Computed values

According to TASK, a Si dangling bond (backed by three Si, a centre of the Pb family) with added O near the interface of SiO2/Si(001) (model 3) (0.9 Å into the Si from interface 1) (remark: one site in one model; a lower structure may be missing; the passivant also bonds to other atoms; includes a wider rearrangement of the stack; its rebonding leaves an atom further out short of a bond; the same calculation in HSE06 missed its lab check) has a 0/-1 trap level above the silicon valence band edge of 0.99 eV.